| compound | symmetry | system | expt. | theory | remark | theoretical band-gap energy [eV] |
|---|---|---|---|---|---|---|
| SnPbCd2Br4I4 | P-1 | +0.75% biaxial strain in the (100) plane | - | HSE | - | 2.90 |
| TiZnCu2S2Se2 | C2, monoclinic | - | - | HSE | - | 1.49 |
| InBa2SbP | P21/m, monoclinic | - | - | v2-sregTM | - | 0.00 |
| D022 Al3V | I4/mmm, tetragonal | +1% biaxial strain in the (110) plane | - | HSE | - | 0.00 |
| Al6Ni4CoIr | I4mm, tetragonal | - | - | HSE | - | 0.00 |
| Ru2MnSb | Fm-3m, cubic | - | - | OFR2 | - | 0.00 |
| Nb4BaO6 | P4/mmm, tetragonal | - | - | HSE | - | 0.00 |
| face-centered cubic Ru | - | +1% biaxial strain in the (111) plane | unstrained Ru (hexagonal, P63/mmc): band gap 0 eV (a metal, no gap) | r²SCAN | - | 0.00 |
| HfNiGa | P-62m | +1% uniaxial strain along [0001] | - | GGA-PBEsol | - | 0.00 |
| RhMgBa2O6 | Fm-3m, cubic | - | - | r²SCAN | not the ground state | 0.00 |
| Pt2Ta2GeSi | Pmc21, orthorhombic | on the lattice of Ta2Ni2GeSi | - | vdW-DF2 | - | 0.00 |
| Sr4SeTe3 | Cmmm | -1.2% uniaxial strain along [100] | - | DSH | - | 2.94 |
| SnBa5S6 | C2/m, monoclinic | +3% biaxial strain in the (100) plane | - | AK13 | - | 3.43 |
| Sn4PtIrCaSr | Amm2, orthorhombic | - | - | BEEF-vdW | - | 0.00 |
| NiCaO2 | Pmmn, orthorhombic | at 2 GPa | - | HSEsol | - | 3.37 |
| FeRbF6 | R-3, rhombohedral | on the lattice of KFeF6 | - | MS1 | - | 2.12 |